Compound, Symmetry, Theory, Result, experiment
tetragonal HgCu2O4, #141, LDA, mass per unit volume 7.889 g/cm3; average nearest-neighbor distance 1.880 Å; a-axis lattice constant 5.434 Å; lattice parameter c 11.17 Å; mean bond length between the Hg site and its 4 nearest neighbours 2.203 Å, -
α-AlF3, #167, PBE, mass per unit volume 3.000 g/cm3; average nearest-neighbor distance 1.822 Å; a-axis lattice constant 5.053 Å; lattice parameter c 12.61 Å; mean bond length between the Al site and its 6 nearest neighbours 1.822 Å, "density = 3.1 g/cm³ (trigonal), a = 4.925, c = 12.448 Å (VF3 type)"